tetragonal Zn$_2$LaSi$_2$ [P4/mmm] by SCAN+rVV10 => ΔH$_f$ -0.4 eV per atom